ReI3 (space group P21/m) by hybrid DFT (HSE06) → calculated E_gap 1.34 eV